Calculated properties

According to HSE06, Rb2CaBr2I2 in I4/mmm, No. 139 has a calculated minimum vertical band gap of 4.979 eV.
At the LDA level, YSc2InN4 in Cm (remark: doubtful: it includes the strain energy of another functional's geometry) shows an E_form of -1.63 eV atom⁻¹.